Li1 Nb1 O2 (No. 194), (11-20) facet, slab thickness = 4.3 Å / r²SCAN+D3(BJ)-ATM / computed band-gap energy 0.2 eV
C4 Hf1 Nb2 Ti1 (No. 12), (010) facet, slab thickness = 4.7 Å / LDA / N(E) within ~0.2 eV of EF 0.591 states/eV per atom
Nb2 O8 Sc1 Y1 (No. 3) / PBEsol / formation enthalpy -3.2 eV atom⁻¹
Ni9Al2Ge (P-3m1) / SevenNet-l3i5 (machine-learned potential) / formation enthalpy -0.4 eV atom⁻¹
O4 Ti1 W1 (No. 8) / rSCAN (remark: doubtful: it includes the strain energy of another functional's geometry) / formation enthalpy -2.6 eV atom⁻¹
C4 Mo1 Si3 (No. 156), (11-20) facet, slab thickness = 7.8 Å / PBE / nearest-neighbor distance averaged over all atoms 1.857 angstrom / geometric slab thickness excluding atomic radii 6.526 angstrom / closest atom–atom distance 1.762 angstrom
Fe1 Mn1 Ni1 (No. 156) / LDA (remark: doubtful: it includes the strain energy of another functional's geometry) / formation enthalpy 0.0 eV atom⁻¹
β-GaSe, two-dimensional crystal, 2 layers thick / HSE06@PBE / electron affinity χ 3.5 eV; vs experimental value: GaSe (phase not stated): electron affinity 3.35 eV
Ti3SeS2 (Cm) / PET-MAD-S 1.6 (machine-learned potential) (remark: without LO-TO splitting) / highest optical phonon frequency at Γ 356 cm^-1
CdZnTe2 (R3m), (11-20) surface, 4.4 Å film / HSE06@PBE / electron affinity χ 2.9 eV
Ga1 H1 Si1 Sr1 (No. 156), (11-20) facet, slab thickness = 6.3 Å / rSCAN / ionization potential (IP) 4.0 eV
Al1 As2 B1 (No. 24), point defect V_Al^{×} (site 2 of 2), 32-atom simulation cell / r²SCAN / mean outward relaxation of the nearest neighbours around the defect -0.118 angstrom / largest displacement magnitude among host-lattice atoms 0.252 angstrom